Simulation summary

When ZrSe3 in P21/m is calculated with r²SCAN+rVV10, the static dielectric constant κ is 12.5.
When AlB5P6O24 in P-4 is calculated with r²SCAN+rVV10, the static dielectric constant κ is 3.9.
When orthorhombic La₂MgO₄ in Cmce is calculated with DFT (r2SCAN), the static dielectric constant κ is 35.0.
When monoclinic GePb₂S₄ in P2₁/c is calculated with r²SCAN+rVV10, the static dielectric constant κ is 26.2.
When rhombohedral Cu₃SeTaTe₃ in R3m is calculated with DFT (r2SCAN), the static dielectric constant κ is 8.3.
We ran r²SCAN+rVV10 on Hg2Sb3Cl in C2/c and found that its static dielectric constant κ is 20.4.
When tetragonal BiO₄Pa in P4/mmm is calculated with DFT (r2SCAN), the static dielectric constant κ is 50.4.
We ran DFT (r2SCAN) on rhombohedral HgO₃Ti in R3c and found that its static dielectric constant κ is 71.6.
Experimentally, Al2MgO4 (spinel, Fd-3m) has a static permittivity of 8.3 (single crystal, 298 K). We ran DFT (r2SCAN) on rhombohedral Al₂MgO₄ in R32 and found that its static dielectric constant κ is 6.0.
In the lab, O2Sb (Pna21) shows a static permittivity of 10.1 (at about 2 MHz). When β-O₂Sb is calculated with hybrid DFT (HSE06), the static dielectric constant κ is 19.5.
We ran hybrid DFT (HSE06) on 3R-CuInO₂ and found that its static dielectric constant κ is 7.7.
When triclinic CCa₂NO₅Re in P1 is calculated with r²SCAN+rVV10, the static dielectric constant κ is 6.8.
When rhombohedral O₁₂SnSr₄W₂ in R-3 is calculated with DFT (r2SCAN), the static dielectric constant κ is 23.6.
When Cl2Pb (Pnma) is measured, the static permittivity is 33.5 (273 K, 0.5-3 MHz). When cubic Cl₂Pb in Fm-3m is calculated with DFT (r2SCAN), the static dielectric constant κ is 33.9.
When rhombohedral Pb₂SeTe in R-3m is calculated with r²SCAN+rVV10, the static dielectric constant κ is 243.1.
When rhombohedral AlO₃Sc in R3c is calculated with DFT (PBEsol), the static dielectric constant κ is 15.5.
We ran r²SCAN+rVV10 on monoclinic KScSe₃Zn in P2₁/m and found that its static dielectric constant κ is 12.2.
When orthorhombic AlScSe₃ in Cmc2₁ is calculated with r²SCAN+rVV10, the static dielectric constant κ is 11.2.
We ran DFT (r2SCAN) on BaZrF6 in Cmme and found that its static dielectric constant κ is 10.5.
We ran r²SCAN+rVV10 on CdAl2SiAs4 in I-42m and found that its static dielectric constant κ is 11.6.
When rhombohedral Ca₃NP in R-3c is calculated with r²SCAN+rVV10, the static dielectric constant κ is 27.8.
When delta-Cl₂Zn is calculated with r²SCAN+rVV10, the static dielectric constant κ is 5.2.
We ran r²SCAN+rVV10 on monoclinic Br₂Cl₂GePb in P2₁/m and found that its static dielectric constant κ is 42.5.
When triclinic BBiF₆ in P1 is calculated with r²SCAN+rVV10, the static dielectric constant κ is 13.6.